{"compound": "HfAu4Ag", "space_group": "C2/m", "method": "DFT (PBEsol)", "remark": "without LO-TO splitting", "top zone-centre optical mode [1/cm]": 156}
{"compound": "BeO", "space_group": "Fm-3m", "method": "LAK", "computed direct band gap [eV]": 9.911, "observed": "BeO (P63mc): band gap = 10.59 eV (ground-state structure, not zinc-blende)"}
{"compound": "Ga2In3N3Sb2", "space_group": "Imm2", "method": "SevenNet-0 (machine-learned potential)", "incompressibility [GPa]": 41}
{"compound": "Co2NiSi3Ti3", "space_group": "Cm", "system": "(001) in-plane biaxial strain of +1.5%", "method": "DFT (PBEsol)", "electronic density of states near the Fermi level (within about 0.2 eV) [states/eV per atom]": 0.680, "ΔE vs. the undeformed cell [meV per atom]": 3.610, "mean in-plane stress σ_∥ (positive = tensile) [GPa]": 2.266}
{"compound": "chromium nitride", "space_group": "I4/mmm", "system": "(110) in-plane biaxial strain of -1%", "method": "MVS", "magnetic moment per atom [μ_B/atom]": 0.00}
{"compound": "sodium pyrosilicate", "space_group": "P2/c", "system": "(001) in-plane biaxial strain of +2%", "method": "HSE06 hybrid DFT", "computed direct band gap [eV]": 5.109}
{"compound": "InGaAlP3", "space_group": "I4mm", "method": "DFT (PBEsol)", "mean atomic volume [Å^3/atom]": 18.9}
{"compound": "Ba3Bi4In2", "space_group": "C2/m", "system": "uniaxial strain ε = +0.5% along [001]", "method": "r2SCAN meta-GGA", "longest In–X distance (X = first-shell neighbor) [Å]": 3.096, "mean transverse normal strain [%]": -0.150}
{"compound": "Fe3Ta2V", "space_group": "R-3m", "system": "(0001) in-plane biaxial strain of +1.5%", "method": "r2SCAN meta-GGA", "remark": "doubtful", "mean atomic volume [Å^3/atom]": 14.0}
{"compound": "TaV2Ni6Mg3", "space_group": "Cmmm", "method": "r2SCAN meta-GGA", "Θ_D (elastic) [K]": 396.1}
{"compound": "C4MoSi2Ti", "space_group": "P3m1", "method": "MS-PBEl", "electronic density of states near the Fermi level (within about 0.4 eV) [states/eV per atom]": 0.293}
{"compound": "alpha-PbO2-type magnesium hydride", "system": "uniaxial strain ε = -1.6% along [010]", "method": "MACE-MPA-0 (machine-learned potential)", "ΔE vs. the undeformed cell [meV per atom]": 0.588, "uniaxial stress (tension positive) [GPa]": -1.186}
{"compound": "AgAuK2Te2", "space_group": "C2/m", "method": "PBE0-1/3", "computed bandgap energy [eV]": 2.96}
{"compound": "CuGaMg4", "space_group": "I422", "system": "P = 6 GPa", "method": "HSE06 hybrid DFT", "electronic density of states near the Fermi level (within about 0.2 eV) [states/eV per atom]": 0.313}
{"compound": "C12H20CoN2O12", "space_group": "C2/m", "system": "P = 0.5 GPa", "method": "rVV10", "remark": "without LO-TO splitting", "top zone-centre optical mode [1/cm]": 3356}
{"compound": "CsSe2Sm", "space_group": "R-3m", "method": "AM05+U", "magnetic moment per atom [μ_B/atom]": 1.27}